Calculated properties

wurtzite GaN, vacancy-tin pair (V(Ga)–Sn(Ga)), charge -1, spin 1/2, about C1 symmetry, nucleus: Ga with 4 N at 1.92 to 1.95 Å, 1.93 Å from the atom with the most spin by HSE06 (remark: the isotropic part lacks core polarization) => ⁶⁹Ga A-tensor eigenvalue of least magnitude -90.8 MHz, intermediate-magnitude principal value of the ⁶⁹Ga hyperfine tensor -98.6 MHz, principal value of A(⁶⁹Ga) with the greatest magnitude -102 MHz